PBEsol run on AlCuAsCl [#160] finished: a = 3.954 Å, c-axis lattice parameter = 18.85 Å, ρ_calc = 3.921 g/cm^3, nearest-neighbor distance averaged over all atoms = 2.327 Å, shortest bond length from Al to its first coordination sphere = 2.347 Å, d_max from Al to its first coordination shell = 2.397 Å
PET-OMat-S (machine-learned potential) run on intermetallic FePdNi2 [#25] finished: lowest optical-branch frequency at the BZ center (negative for an imaginary mode) = 118.4 cm^-1
PBE run on Ge2ZrTiO6 [P4mm] finished: directional harmonic mean hole mass ⟨1/mh*⟩⁻¹ = 0.625 m_0
Stillinger-Weber (force field) run on 10H-zinc sulfide, +3% uniaxial strain along [0001] finished: ΔE vs. the undeformed cell = 3.475 meV atom⁻¹, σ (uniaxial, tension positive) = 1.925 GPa
PBE run on HfMoSi2C4 [P3m1], -1% biaxial strain in the (0001) plane finished: calculated bandgap energy = 0.00 eV
PBEsol run on rock-salt hafnium nitride [#225] finished: electronic density of states near the Fermi level (within about 0.2 eV) = 0.298 states/eV per atom, mean carrier speed at the Fermi energy = 11.06 10⁵ m/s
PET-MAD-S 1.6 (machine-learned potential) run on nickeline (nickel arsenide), at 10 GPa finished: lowest optical-branch frequency at the BZ center (negative for an imaginary mode) = 141.3 cm^-1
r2SCAN+rVV10 run on PbSiSb2 [#160] finished: formation enthalpy = 0.23 eV/atom